Calculated properties

Sc3GaAlN5 in Imm2, (010) surface, 4.4 Å film / HSE06 / calculated Eg: 2.33 eV
InScTe2 in R3m / OFR2 (remark: doubtful: the average over energy may be far from the value at the Fermi level itself, and can even change the other way) / electronic density of states near the Fermi level (within about 0.4 eV): 0.235 states/eV per atom
AsIn5N2Sb2 in Cm / HSE06 (remark: doubtful: it includes the strain energy of another functional's geometry) / formation enthalpy: 0.07 eV per atom
Ca2Ag3In2 in C2/m, (001) surface, 19.6 Å film / r²SCAN / electron work function: 3.88 eV
Al6CoCu2Ir in P3m1, point defect Au_Ir, sublattice concentration 1/4 / HSE06 / substitution energy E_sub: 1.64 eV
PtCu2 in I41/amd, (101) surface, 10.9 Å film / PBEsol / E_surf: 2.24 J/m^2
SbTeU in P4/nmm, point defect Hf_U, sublattice concentration 1/8 / PET-OMat-S (machine-learned potential) / substitution energy E_sub: 0.24 eV
CsNa2H3 in Immm, Ca substituting for Na, 1 in 18 / mBEEF (remark: doubtful: it includes the strain energy of another functional's geometry) / substitution energy E_sub: 0.80 eV
Ga3In3PSb5 in Cm, point defect Hg_In (next to 1 P and 3 Sb), sublattice concentration 1/9 / r2SCAN+SOC (remark: doubtful: it includes the strain energy of another functional's geometry) / substitution energy E_sub: 0.75 eV
Ba2InSr in P4/mmm, point defect Sn_In, 10% Sn-doped / HSE06 / electronic density of states near the Fermi level (within about 0.4 eV): 0.821 states/eV per atom
B3Os2 (10-10) surface in P63/mmc, t_film = 5.1 Å / r²SCAN / electron work function: 5.20 eV
CoRuSi2Ta2 (11-20) surface in R-3m, t_film = 5.9 Å / r²SCAN / electron work function: 4.47 eV
CMg2Rh6 (111) surface in Fm-3m, t_film = 9.0 Å / vdW-DF2 (remark: doubtful: it includes the strain energy of another functional's geometry) / E_surf: 1.39 J/m^2
BaRuIrGe2 in I-4m2, (100) surface, 8.5 Å film / TASK / electron affinity (EA): 3.38 eV
Al6As5Sb in P-4m2, point defect Sn_Al (site 3 of 3), sublattice concentration 1/12 / r²SCAN / substitution energy E_sub: 1.78 eV
Ag2Sr2Y in P4/mbm, point defect Au_Ag, sublattice concentration 1/12 / PBEsol / electronic density of states near the Fermi level (within about 0.4 eV): 0.884 states/eV per atom